DFT results

Compound; Space group; Case; Method; Remark; Highest-frequency Γ mode without LO–TO splitting [1/cm]
ordered Mg0.2Zn0.8Te; I-4m2; -; MACE-MPA-0 (machine-learned potential); without LO-TO splitting; 264
Ag2InSnSb2; R3m; uniaxial [0001] strain of -0.75%; PET-OMat-S (machine-learned potential); without LO-TO splitting; 120